Calculated properties

| Formula | Symmetry | System | Theory | Remark | Result |
|---|---|---|---|---|---|
| clean Ru(0001) | - | O atom (bonded to H and C) of intact adsorbed acetic acid, coverage 0.99 per nm² | PBEsol ΔSCF on r²SCAN+rVV10 geometries | not checked against measurements | O 1s BE shift (adsorbate-free surface WF added, ref. O bound to H and C in AcOH gas) -1.90 eV |
| bilayer of a-Al2O3 on top of a-InGaZn4O7 | - | O atom (bonded to 3 Zn at 1.91 to 2.06 Å and 1 In at 2.15 Å; 4.7 Å from the defect's centre; 2.8 Å into the amorphous InGaZn4O7 from the interface) at Si on Zn's site with added H (charge +1; 2.6 Å into the amorphous InGaZn4O7 from the interface) in a stack | HSE06 ΔSCF | atoms' shifts narrowly missed their lab check; one small model of the interface; includes a wider rearrangement of the stack | O 1s binding energy shift relative to the average inside the defect-free amorphous InGaZn4O7 -0.12 eV |
| low quartz (silicon(IV) oxide) | - | Ge–Ge defect pair (Ge_Si–Ge_Si), charge 0, atom: O with 2 Ge at 1.74 Å, 1.7 Å from the defect | r²SCAN ΔSCF | such values missed their lab check | ΔEB(O 1s) relative to the perfect crystal -0.30 eV; initial-state component of the oxygen 1s XPS chemical shift, referenced to the defect-free host 0.47 eV; ΔEB(O 1s) due to final-state effects (vs. the pristine host) -0.77 eV |
| SiO2/Si(001) (model 2) | - | O atom (bonded to 2 Si at 1.65 to 1.75 Å with an angle of 142°; 2.5 Å from the defect's centre; 2.1 Å into the Si from the interface) at a regular Si-Si bond with added H (charge -1; 1.6 Å into the Si from the interface) in a stack | HSE06 ΔSCF | atoms' shifts narrowly missed their lab check; one small model of the interface; includes this model's interface dipole | O 1s binding energy shift relative to the average inside the defect-free amorphous SiO2 -2.68 eV |
| melt-quenched amorphous InGaZnO4 (quench rate 270 K/ps) | - | O atom (neighbours Ga at 1.83 Å (which has 4 O), Ga at 1.85 Å (4 O), Zn at 1.98 Å (5 O); 3.2 Å from the defect) at an O vacancy holding one H (charge +1; as H on metal; the missing O was bonded to 2 In and 2 Zn; nearest metals Zn at 2.0 Å, Zn at 2.0 Å, In at 2.1 Å, Zn at 3.2 Å and Ga at 3.3 Å) | HSE06 ΔSCF on r²SCAN geometries | not checked against measurements; a learned potential made the glass; includes a lasting rearrangement of the glass; without the cell's charged background, about 0.2 eV higher per unit of positive charge | XPS chemical shift ΔEb of the O 1s level relative to its mean in the defect-free film 0.10 eV |
| Si(100)-(2×1), with one OH and one H on each dimer, and every OH on the same side of the row | - | O atom (in CO2; bonded to C) of reacted CO2 (inserted into a surface Si-Si bond), coverage 0.85 per nm² | HSE06 ΔSCF on r²SCAN+rVV10 geometries | not checked against measurements; other products may be lower; less sure, as electrons probably drifted into a level that the hole pulls down | O 1s binding energy minus that of O bonded to C in gaseous CO2 -5.42 eV |
| amorphous HfO2 on amorphous InGaZnO4 | - | O atom (bonded to 1 H at 0.97 Å, 1 Zn at 2.03 Å and 2 In at 2.12 to 2.33 Å; bonded to the added H; 5.4 Å into the amorphous InGaZnO4 from the interface) at Al on Ga's site with added H (charge +1; 6.1 Å into the amorphous InGaZnO4 from the interface) in a stack | PBEsol ΔSCF on HSE06 geometries | atoms' shifts narrowly missed their lab check; one small model of the interface | O 1s binding energy shift relative to the average inside the defect-free amorphous InGaZnO4 1.85 eV; O 1s initial-state shift with respect to the average binding energy in the interior of the amorphous InGaZnO4 without the defect 1.19 eV; ΔBE(O 1s), final-state component, w.r.t. avg. BE inside defect-free a-InGaZnO4 0.66 eV |
| a-InGaZnO (In:Ga:Zn = 4:2:3) | - | O atom (neighbours Zn at 2.01 Å (which has 5 O), In at 2.11 Å (5 O), In at 2.12 Å (5 O), Ga at 2.15 Å (5 O); 2.77 Å from the defect) at an O vacancy (charge +2; the missing O was bonded to 2 In and 1 Ga; nearest metals In at 2.3 Å, In at 2.3 Å, Ga at 2.4 Å, Zn at 2.6 Å and Zn at 3.4 Å) | HSE06 ΔSCF on r²SCAN geometries | not checked against measurements; a learned potential made the glass; without the cell's charged background, about 0.2 eV higher per unit of positive charge | XPS chemical shift ΔEb of the O 1s level relative to its mean in the defect-free film 0.30 eV |
| a-InGaZnO (In:Ga:Zn = 1:1:2) | - | O atom (neighbours Zn at 1.97 Å (which has 4 O), Zn at 2.01 Å (3 O), Zn at 2.03 Å (4 O), In at 2.17 Å (6 O); 3.1 Å from the defect) at an O vacancy (charge 0; the missing O was bonded to 1 Ga and 2 Zn; nearest metals Ga at 1.5 Å, Zn at 1.6 Å, Zn at 2.0 Å, Zn at 3.5 Å and Zn at 3.6 Å) | r²SCAN ΔSCF | not checked against measurements; a learned potential made the glass | XPS chemical shift ΔEb of the O 1s level relative to its mean in the defect-free film -0.21 eV |
| cubic Sc2O3 | Ia-3 | vacancy of Sc next to interstitial H, charge -2, on the Sc site with 6 O at 2.08 to 2.16 Å, atom: O with 1 H at 0.99 Å and 3 Sc at 2.17 to 2.23 Å, 1.0 Å from the defect | HSE06 ΔSCF on r²SCAN geometries | such values missed their lab check | ΔEB(O 1s) relative to the perfect crystal 1.12 eV |
| amorphous In-Ga oxide (In:Ga = 1:5) | - | O atom (neighbours Ga at 1.80 Å (which has 4 O), Ga at 1.80 Å (4 O); 2.68 Å from the defect) at an O vacancy holding one H (charge -1; as H on metal; the missing O was bonded to 3 Ga; nearest metals Ga at 1.6 Å, In at 1.8 Å, Ga at 2.1 Å, Ga at 3.1 Å and Ga at 3.4 Å) | r²SCAN ΔSCF | not checked against measurements; a learned potential made the glass; metals trap two of the electrons, and in HSE06 such forms are almost never as stable as charge +1; without the cell's charged background, about 0.2 eV higher per unit of positive charge | XPS chemical shift ΔEb of the O 1s level relative to its mean in the defect-free film -0.89 eV |
| hydroxylated (0001) surface of hexagonal La2O3 with 10.0 OH groups per nm² | - | surface O atom (bonded to 2 La, and to Hf of the adsorbate; 0.2 Å below the adsorbate-free surface's top heavy atom; one of 2 alike) beside the adsorbed product of the step O-H* + O-Hf(NEtMe)3* → (O)2Hf(NEtMe)2* + HNEtMe (earlier: Hf(NEtMe)4 binds at O-H and loses NEtMe as HNEtMe), coverage 0.83 per nm² | r²SCAN ΔSCF on r²SCAN+rVV10 geometries | its lab check passed, but had no case like this; one of several forms of this termination; the surface is metastable, as it has a lower form; the substrate's O line converged slowly; the product may have lower forms; a little less sure, as it converged slowly | O 1s relative binding energy (substrate line set to zero) 0.44 eV; final-state term of ΔEB(O 1s) relative to the substrate peak 0.31 eV |
| monoclinic HfO2(010) between TiN(001) electrodes | - | O atom (bonded to 3 Hf at 2.06 to 2.25 Å and 1 La at 2.38 Å; bonded to the added La; 4.4 Å into the monoclinic HfO2(010) from the electrode's outer plane) at La on Hf's site (2.8 Å into the monoclinic HfO2(010) from the electrode's outer plane) in a stack | PBEsol ΔSCF on r²SCAN geometries | atoms' shifts narrowly missed their lab check; one small model of the interface; the stack has a lower, rebuilt form | O 1s BE shift vs. the same atom without the defect -0.34 eV; initial-state contribution to the O 1s core-level shift relative to the same atom without the defect -0.33 eV; final-state term of ΔEB(O 1s) relative to the same atom in the defect-free model -0.01 eV |
| layer of (001)-oriented m-HfO2 with an amorphous SiO2 underlayer | - | O atom (bonded to 4 Hf at 2.09 to 2.44 Å; 2.7 Å from the defect's centre; 2.5 Å into the monoclinic HfO2 from the interface) at an O vacancy (charge -2; 1.8 Å into the monoclinic HfO2 from the interface) in a stack | PBEsol ΔSCF on HSE06 geometries | atoms' shifts narrowly missed their lab check; one small model of the interface | O 1s XPS chemical shift from the mean line inside the monoclinic HfO2 layer of the defect-free stack -0.45 eV; initial-state binding-energy shift ΔE_init of O 1s w.r.t. the interior average of pristine monoclinic-phase HfO2 -0.18 eV; final-state binding-energy shift ΔE_final of O 1s w.r.t. the interior average of pristine monoclinic-phase HfO2 -0.27 eV |
| amorphous Si3N4 with NH2 and NH surface densities of 4.3 and 4.3 nm⁻², respectively | - | O atom (in C2H4O; bonded to C, and to Si of the surface) of reacted MeCHO (inserted into a surface Si-N bond), coverage 0.86 per nm² | PBEsol ΔSCF on r²SCAN+rVV10 geometries | not checked against measurements; one small patch, and a learned potential made the glass; the surface is metastable, as it has a lower form; other products may be lower | core-level O 1s binding-energy shift (relative to O bonded to C in gaseous MeCHO) -3.12 eV |
| monoclinic ZrO2 | P21/c | As on Zr's site, charge +1, atom: O with 3 Zr at 2.05 to 2.11 Å, 3.0 Å from the defect | r²SCAN ΔSCF | such values missed their lab check | ΔEB(O 1s) relative to the same site in the perfect lattice -0.50 eV; O 1s XPS chemical shift vs. the mean of all oxygen sites in the defect-free crystal -0.28 eV; initial-state contribution to the O 1s core-level shift relative to the same site in the perfect crystal -0.54 eV; screening contribution to the O 1s binding-energy shift with respect to the corresponding site in the pristine crystal 0.04 eV |
| GaN(0001) with an overlayer of Al2SiO5 | - | O atom (bonded to 4 Al at 1.89 to 2.01 Å; 4.7 Å into the amorphous Al2SiO5 from the interface at the N face (000-1) of GaN) in a stack | r²SCAN ΔSCF on HSE06 geometries | atoms' shifts narrowly missed their lab check; one small model of the interface | oxygen 1s binding energy minus its average over the interior of the amorphous Al2SiO5 layer 1.40 eV |
| a-InGaZnO (In:Ga:Zn = 1:1:4) | - | O atom (neighbours Ga at 1.92 Å (which has 4 O), Zn at 1.94 Å (4 O), Zn at 1.99 Å (4 O), Zn at 2.06 Å (4 O); 2.96 Å from the defect) at interstitial H (charge -1; as H on metal; nearest metals Zn at 1.7 Å, In at 2.0 Å, Zn at 2.4 Å, Zn at 3.1 Å and Ga at 3.3 Å) | r²SCAN ΔSCF | not checked against measurements; a learned potential made the glass; usually not the lowest form at this charge; without the cell's charged background, about 0.2 eV higher per unit of positive charge | XPS chemical shift ΔEb of the O 1s level relative to its mean in the defect-free film 0.33 eV |
| a-InGaZnO (In:Ga:Zn = 1:3:6) | - | O atom (neighbours Zn at 1.88 Å (which has 4 O), Zn at 1.94 Å (3 O), In at 2.11 Å (5 O), Zn at 2.41 Å (5 O); 3.21 Å from the defect) at an O vacancy (charge 0; the missing O was bonded to 1 Ga and 3 Zn; nearest metals Zn at 1.5 Å, Zn at 1.6 Å, Zn at 1.9 Å, Ga at 2.6 Å and Zn at 3.1 Å) | LAK ΔSCF on r²SCAN geometries | not checked against measurements; a learned potential made the glass; includes a lasting rearrangement of the glass | XPS chemical shift ΔEb of the O 1s level relative to its mean in the defect-free film -0.59 eV |
| p(2×2)-O/Ir(111) (0.25 ML, fcc hollow) | - | O atom (bonded to C, and to Ir of the surface) of intact adsorbed Mo(CO)6, coverage 0.98 per nm² | PBEsol ΔSCF on r²SCAN+rVV10 geometries | not checked against measurements; partly dissociated, with a bond stretched by over 18%; at best metastable, as a reacted form is lower; a bond of the surface opens | O 1s binding energy plus the adsorbate-free surface's work function, minus the 1s binding energy of O bonded to C in gaseous hexacarbonylmolybdenum -2.25 eV |
| a-InGaZnO (In:Ga:Zn = 1:3:2) | - | O atom (neighbours Ga at 1.82 Å (which has 5 O), Zn at 1.91 Å (4 O), Zn at 2.07 Å (5 O)), defect-free, quenched sample 4 | HSE06 ΔSCF on r²SCAN geometries | not checked against measurements; a learned potential made the glass | XPS chemical shift ΔEb of the O 1s level relative to its mean in the defect-free film -0.88 eV |
| orthorhombic Hf0.5Zr0.5O2(100) on amorphous Al2O3 | - | O atom (bonded to 2 Al at 1.77 to 1.93 Å and 1 Zr at 2.15 Å; 2.4 Å from the defect's centre; 1.0 Å into the amorphous Al2O3 from the interface) at interstitial H (charge -1; 2.3 Å into the amorphous Al2O3 from the interface) in a stack | HSE06 ΔSCF | atoms' shifts narrowly missed their lab check; one small model of the interface; the alloy is an ordered stand-in; includes a wider rearrangement of the stack; atoms move off their sites | O 1s BE shift vs. the same atom without the defect -0.16 eV |
| monoclinic hafnium(IV) oxide | No. 14 | N–Sn defect pair (N_i–Sn_Hf), charge +3, atom: O with 1 N at 1.43 Å and 3 Hf at 2.31 to 2.36 Å, 1.4 Å from the defect | HSE06 ΔSCF on r²SCAN geometries | such values missed their lab check | ΔEB(O 1s) relative to the same site in the perfect lattice 2.90 eV; O 1s XPS chemical shift vs. the mean of all oxygen sites in the defect-free crystal 3.16 eV |
| bilayer of a-HfO2 on top of a-In3GaZn2O8 | - | O atom (bonded to 1 Ga at 1.91 Å, 1 Hf at 2.09 Å and 2 In at 2.16 to 2.33 Å; 2.2 Å from the defect's centre; 1.1 Å into the amorphous In3GaZn2O8 from the interface) at an O vacancy (charge +2; 1.6 Å into the amorphous In3GaZn2O8 from the interface) in a stack | HSE06 ΔSCF | atoms' shifts narrowly missed their lab check; one small model of the interface; includes a wider rearrangement of the stack | O 1s BE shift vs. the same atom without the defect 0.98 eV |